Simulation summary

## gas-phase negative ion formation via e⁻ + GeH₂Cl₂ → GeHCl₂⁻ + H
CCSD(T)//ωB97X-D3(BJ) results
remark: not checked against measurements
thermochemical threshold energy at 0 K: 0.45 eV

## gaseous BMeCl, name: chloro(methyl)boron
ωB97X-D3(BJ) results
zero-point energy: 1.074 eV
lowest harmonic wavenumber: 61 cm-1
highest harmonic wavenumber: 3157 cm-1

## substitutional Cl on Al sites at the Σ3 (111)[11̄0] STGB in CsCl-structured RuAl, areal solute density 3.24 atoms/nm²
r2SCAN + Landauer transport results
remark: this method missed its lab check on pure metals' clean boundaries; may not be converged; the boundary changed form in its last relaxation
specific resistance added to the clean boundary's: 0.070 fΩ m²
specific resistance: 1.57 fΩ m²
mean electron reflection probability: 68.5 %
Landauer conductance per area: 0.4362 ×10¹⁵ S/m²

## p(2×2)-O/Ir(111) (0.25 ML, fcc hollow), C atom (in CH3In; bonded to 3 H and In) of reacted InMe3 (split into CH3In (on Ir) and 2 × CH3 (on Ir)), adsorption density 0.98 nm⁻²
r2SCAN+rVV10 results
remark: other products may be lower
bond length C-H: 1.09 Å
bond length C-In: 2.13 Å
height above the adsorbate-free surface's top heavy atom: 3.1 Å

## interstitial H at the coincidence interface of B20 CoSi(001) with two sheets of graphene, 1 solute per 0.77 nm², 4:15 surface-cell coincidence, twist 15°, graphene strain 0.8% and -3%
r2SCAN+rVV10 results
remark: the same calculation in r2SCAN missed its lab check; an idealized interface, with no sites tried inside the graphene; may not be fully relaxed; the host has moments that may be an artifact; the interface was relaxed in a higher electronic state
Rice-Wang change in the work of separation per solute atom (negative if embrittling) (solute on the graphene fracture surface): 1.70 eV
change in the work of separation per area (solute on the graphene fracture surface): 0.36 J/m²

## gas-phase reaction CH3CH(CH3)CH3 → CH3C(CH2)CH3 + H2
ωB97M(2)//PBE0-D3(BJ) results
remark: not checked against measurements
reaction enthalpy at 298 K: 123.6 kJ/mol

## InGaZnO₄ in the R3m structure with 11.1% Hf occupancy of the In positions (dopant density 1.4×10²¹ cm⁻³), Ga and Zn on separate crystal planes, periodically arranged neutral dopants, cell fixed to the undoped r2SCAN one, site point group m, spin-orbit interaction omitted
HSE06 on r2SCAN geometries results
remark: this method missed its lab check; another form is close in energy, and other methods may prefer it
calculated change in the band gap (undoped host with as many electrons in jellium): -0.130 eV
rise of the absorption edge (undoped host with as many electrons in jellium): 1.257 eV
optical effective mass (undoped host with as many electrons in jellium): 0.443 m_e
unscreened plasma energy (undoped host with as many electrons in jellium): 2.06 eV

## wurtzite CdSe [P6₃mc, No. 186], Zr substitutional on Cd
r2SCAN+rVV10 results
distance from the Zr atom to its nearest neighbour, Se (charge +1): 2.61 Å
displacement of the Zr atom from the lattice site (charge +1): 0.06 Å